- diamond cubic silicon (Fd-3m, no. 227), Li_i–V_Si, q = +1, S = 1, approx. C3v: hybrid DFT (HSE06) total net spin on lithium atoms 0.32 electrons, total net spin on silicon atoms 1.68 electrons